Computed values

* cubic SRO, at 5 GPa: GGA-PBE (remark: doubtful: it includes the strain energy of another functional's geometry) ΔH relative to Cmcm -2.800 meV/atom